Formula	Symmetry	Theory	Remark	Result
monoclinic C6H4Cl2N2O2	P21/c	HSE06	-	calculated band gap 2.49 eV
tetragonal PdRuYGe2	I-4m2	r²SCAN	-	mean Bader charge (Y) 1.76 e; mean Bader charge (Ru) -0.56 e; mean Bader charge (Pd) -0.66 e; mean Bader charge (Ge) -0.27 e
monoclinic AgKCsP	P21/m	r²SCAN+rVV10	-	mean Bader charge (Cs) 0.68 e; mean Bader charge (K) 0.76 e; mean Bader charge (Ag) -0.18 e; mean Bader charge (P) -1.26 e
monoclinic Ag5Cl5F2	C2/m	r²SCAN	-	elastic constant (C11) 46.9 GPa; elastic constant (C12) 38.2 GPa; elastic constant (C13) 25.6 GPa; elastic constant (C22) 74.3 GPa; elastic constant (C23) 26.6 GPa; elastic constant (C33) 39.6 GPa
hexagonal CoNa6S4	P63mc	r²SCAN	-	electron mass (in the ab plane) 5.5 m_e; electron mass (along c) 7.8 m_e
orthorhombic CoCeSi2	Cmcm	r²SCAN	-	log moment slope with log volume 18.5; hydrostatic bulk modulus 115 GPa
Y3Sc	Pmm2	r²SCAN	-	nearest neighbours (Y–Sc) 3.50 Å; nearest neighbours (Y–Y) 3.50 Å
tetragonal MgRb2Br4	I4/mmm	r²SCAN + SOC	-	valence split off energy 0.26 eV; valence spin splitting 0.00 meV; valence spin splitting coefficient α 0.00 eV Å; conduction spin splitting 0.00 meV; conduction spin splitting coefficient α 0.00 eV Å
cubic HgK2Po	Fm-3m	HSE06	-	calculated least direct gap 2.01 eV; calculated band gap with spin-orbit coupling 1.46 eV; calculated least direct gap with spin-orbit coupling 1.46 eV
cubic Ir2Gd	Fd-3m	r²SCAN	-	bulk modulus 209 GPa
tetragonal Pt2HfCa	P4/mmm	r²SCAN	-	states at the Fermi level 0.52 per eV per atom
rhombohedral UHSBr	R3m	r²SCAN+rVV10	-	mean Bader charge (U) 2.07 e; mean Bader charge (H) -0.53 e; mean Bader charge (S) -0.98 e; mean Bader charge (Br) -0.56 e
tetragonal Sn6Ru4Sr	I-42m	r²SCAN	-	shear modulus 58.4 GPa; Young's modulus 150 GPa; Poisson ratio 0.29; density 8.43 g/cm³; hydrostatic bulk modulus 118 GPa; universal anisotropy index 0.12
triclinic MoCs2BrCl6	P-1	r²SCAN+U+rVV10	-	electron density of states mass 6.6 m_e; effective density of conduction states at 300 K 4.2e+20 per cm³; distance to the next conduction band of its spin 0.00 eV; distance to the conduction bottom of the other spin 1.21 eV; hole mass 2.4 m_e; hole density of states mass 1.9 m_e
tetragonal Pt2PdPu	P4/mmm	r²SCAN	-	states at the Fermi level per eV per atom of its element (Pu 6d) 0.14; states at the Fermi level per eV per atom of its element (Pu 5f) 1.85; states at the Fermi level per eV per atom of its element (Pd 4d) 0.079; states at the Fermi level per eV per atom of its element (Pt 5d) 0.17
rhombohedral ZnYPS	R-3m	r²SCAN+rVV10	-	hydrostatic bulk modulus 37.3 GPa
orthorhombic PdBa	Pnma	r²SCAN	-	formation energy -0.56 eV per atom
α-PdCl2	-	r²SCAN+rVV10	-	elastic constant (C44) 18.9 GPa; elastic constant (C55) 2.7 GPa; elastic constant (C66) 8.1 GPa
monoclinic BiNi2Sc2Sb	Pm	HSE06	-	calculated band gap 0.32 eV
Hf2Pt9Ga	P4/mmm	r²SCAN	-	colour CIELAB (L*) 81; colour CIELAB (a*) 1; colour CIELAB (b*) -1; colour CIELAB (C*) 1
orthorhombic PdRhLaCa	Amm2	r²SCAN	-	quadrupole coupling size (La) 9.98 MHz; highest NQR line (La) 2.13 MHz; field gradient Vzz (Rh) -6.95 ×10²¹ V/m²; field gradient's asymmetry (Rh) 0.82; field gradient Vzz (Pd) -6.47 ×10²¹ V/m²; field gradient's asymmetry (Pd) 0.97
cubic AlGaNi2	Fm-3m	r²SCAN	metallic, and in good metals electrons carry most of the heat	electronic thermal conductivity by Wiedemann Franz at 300 K 100 W/(m K); bulk over shear modulus 2.68; longitudinal sound speed 5.96 km/s; transverse sound speed 2.97 km/s; mean sound speed 3.34 km/s; Debye temperature 436 K; minimum lattice thermal conductivity 1.3 W/(m K)
trigonal Nb2UK3O9	P-3m1	r²SCAN+U	-	site moments (U) 0.90 μB
orthorhombic Bi2S2ICl	Pmm2	r²SCAN shifted to the HSE06 gap + SOC	-	calculated onset above band gap 0.39 eV; onset of direct absorption at 10 per μm 1.64 eV; efficiency of an ideal solar cell 0.5 μm thick by direct absorption 21.3 %